First-principles data

* ordered AlP0.5As0.5 [P3m1, no. 156], neutral P-on-Al antisite defect (P_{Al}) (site 3 of 6), 48-atom simulation cell, with respect to the elemental phases: GGA-PBEsol defect formation energy 2.4 eV
* Nb3AlC2 [P63/mmc], neutral Nb-on-Al antisite, 48-atom cell, from the pure elements: PW91 (remark: doubtful: it includes the strain energy of another functional's geometry) defect formation energy 1.7 eV
* Ga2BAl3N6 [P31m, no. 157], neutral Al-on-Ga antisite defect (Al_{Ga}), 36-atom simulation cell, with respect to the elemental phases: AM05 (remark: doubtful: it includes the strain energy of another functional's geometry) defect formation energy -1.6 eV
* BeZnO2 [P3m1], neutral O vacancy (next to 3 Be and 1 Zn), 36-atom cell, from the pure elements: GGA-PBEsol (remark: doubtful: it includes the strain energy of another functional's geometry) defect formation energy 5.6 eV
* CuPt-ordered In0.5Ga0.5As, neutral missing In atom (v_{In}), 28-atom simulation cell, with respect to the elemental phases: GGA-PBEsol (remark: doubtful) defect formation energy 2.8 eV
* ZnSiN2 [R3m, no. 160], neutral missing N atom (v_{N}) (next to 1 Si), 28-atom simulation cell, with respect to the elemental phases: GGA-PBEsol defect formation energy 1.9 eV
* GaAlAs2 [P3m1], neutral Al vacancy, under -0.8% of biaxial strain in the (0001) plane, 36-atom cell, from the pure elements: GGA-PBEsol defect formation energy 3.6 eV
* Pb3S2Se [P-3m1, no. 164], neutral missing Se atom (v_{Se}), 36-atom simulation cell, with respect to the elemental phases: WC (remark: doubtful: it includes the strain energy of another functional's geometry) defect formation energy 2.2 eV
* TiTaN2 [P-3m1, no. 164], neutral missing Ti atom (v_{Ti}), 36-atom simulation cell, with respect to the elemental phases: r2SCAN+SOC (remark: doubtful: it includes the strain energy of another functional's geometry) defect formation energy 2.7 eV
* NbWSSe3 [P3m1, no. 156], neutral W-on-Se antisite defect (W_{Se}) (site 2 of 3), 24-atom simulation cell, with respect to the elemental phases: PET-MAD-S 1.6 (machine-learned potential) (remark: doubtful: it includes the strain energy of another functional's geometry) defect formation energy 5.0 eV
* GaAl2PAs2 [Imm2, no. 44], neutral missing As atom (v_{As}), 30-atom simulation cell, with respect to the elemental phases: GGA-PBE defect formation energy 3.7 eV
* ordered Ga0.5Al0.5Sb [P3m1, no. 156], neutral Sb-on-Ga antisite defect (Sb_{Ga}), 36-atom simulation cell, with respect to the elemental phases: MACE-MPA-0 (machine-learned potential) defect formation energy 1.1 eV